First-principles data

crystal & symmetry & case & theory & remark & density of states N(E) averaged over approximately EF ± 0.4 eV [states/eV per atom] \\
\hline
NbW2 & I4/mmm & neutral W monovacancy, 27-site supercell & TPSS & - & 0.577 \\
SnSiGe2 & R3m & In substituting for Si, 1 in 7 & optB86b-vdW & doubtful & 0.137 \\